Simulation summary

* diamond cubic Si (Fd-3m), interstitial Mn, charge +1, spin 2, about C3v symmetry, nucleus: Si with 4 Si at 2.35 to 2.43 Å and 1 Mn at 2.40 Å, 2.4 Å from the atom with the most spin: DD-PBE0 on HSE06 geometries net spin on the atom (in its Voronoi cell) 0.059 electrons